Within r2SCAN+rVV10, the etch step *HfF5 + *O + HF(g) + H2O(g) → *HfF5-F + *O-H + H2O(g) (HF splitting its H-F bond over HfF5 and O, with H2O as the proton's relay) on fluorinated monoclinic HfO2(-111) surface at a F coverage of 18.3 nm⁻² (A = 1.31 nm² per surface cell) (remark: the surface is metastable, as it has a lower form) is found to have a zero-point correction to the co-adsorption energy of both molecules before reaction of 0.22 eV.